Simulation summary

formula & symmetry & case & method & remark & lattice thermal conductivity along the c axis at 300 K [W/(m K)] & measured \\
\hline
wurtzite MgSe & P63mc & at 4.5 GPa & DFT (PBEsol) & doubtful & 8.709 & - \\
wurtzite AlP & P6$_{3}$mc & - & DFT (PBEsol) & doubtful & 77.58 & AlP (zincblende, F-43m): thermal conductivity = 90 W/(m K) (298 K) \\